Calculated properties

PET-OMAD-S (machine-learned potential) predicts that rhombohedral CNTi$_{2}$ (#166) has a mean atomic volume of 9.6 A^3/atom.
PBEsol gives a (001) film of N$_{5}$Ta$_{3}$ (ca. 10 Å thick, outermost tantalum exchanged for vanadium) an electron affinity (EA) of 4.61 eV.